Simulation summary

* the gas-phase reaction As(CF3)3 → As(CF3)2 + CF3: PBE0-D3(BJ) As-C bond length to the leaving ligand in the reactant 2.021 angstrom, total Mayer-Wiberg bond order to the leaving ligand 0.87, relaxed force constant of the breaking bond 214 N/m, net Bader charge on the leaving group in the reactant -0.32 e, non-ZPE-corrected dissociation energy to fragments in their unrelaxed geometries 261 kJ mol⁻¹
* gas-phase reaction AsPhCl2 → AsCl2 + Ph: PBE0-D3(BJ) As-C bond length to the leaving ligand in the reactant 1.937 angstrom, total Mayer-Wiberg bond order to the leaving ligand 0.95, relaxed force constant of the breaking bond 261 N/m, net Bader charge on the leaving group in the reactant -0.25 e, non-ZPE-corrected dissociation energy to fragments in their unrelaxed geometries 311 kJ mol⁻¹
* the gas-phase reaction AsMe2(tBu) → AsMe2 + tBu: PBE0-D3(BJ) As-C bond length to the leaving ligand in the reactant 2.005 angstrom, total Mayer-Wiberg bond order to the leaving ligand 0.89, relaxed force constant of the breaking bond 207 N/m, net Bader charge on the leaving group in the reactant -0.25 e, non-ZPE-corrected dissociation energy to fragments in their unrelaxed geometries 274 kJ mol⁻¹
* gas-phase reaction AsMeCl2 → AsCl2 + Me: PBE0-D3(BJ) As-C bond length to the leaving ligand in the reactant 1.947 angstrom, total Mayer-Wiberg bond order to the leaving ligand 0.98, relaxed force constant of the breaking bond 248 N/m, net Bader charge on the leaving group in the reactant -0.22 e, non-ZPE-corrected dissociation energy to fragments in their unrelaxed geometries 300 kJ mol⁻¹